When rhombohedral BaMgO<sub>6</sub>Ti<sub>2</sub> [R3, No. 146] is calculated with r²SCAN, the ΔH<sub>f</sub> is -3.19 eV/atom. We ran r²SCAN on ScNbTc4 [F-43m] and found that its ΔH<sub>f</sub> is -0.19 eV/atom. When monoclinic BeNi<sub>2</sub>Si [P2<sub>1</sub>, No. 4] is calculated with GGA-PBEsol, the ΔH<sub>f</sub> is -0.59 eV/atom. When cubic Au<sub>2</sub>MgSn<sub>3</sub> [Pn-3m, No. 224] is calculated with r²SCAN, the ΔH<sub>f</sub> is -0.24 eV/atom. We ran GGA-PBE on monoclinic AuF<sub>7</sub>Ir [C2/c, No. 15] and found that its ΔH<sub>f</sub> is -1.28 eV/atom. When Y2Mn2GaGe3 [I-4m2] is calculated with r²SCAN, the ΔH<sub>f</sub> is -0.63 eV/atom. When tetragonal AlInLi<sub>2</sub>Sn<sub>2</sub> [P-4m2, No. 115] is calculated with r²SCAN, the ΔH<sub>f</sub> is -0.26 eV/atom. We ran r2SCAN+U on monoclinic FeO<sub>5</sub>PTi [C2/m, No. 12] and found that its ΔH<sub>f</sub> is -2.53 eV/atom.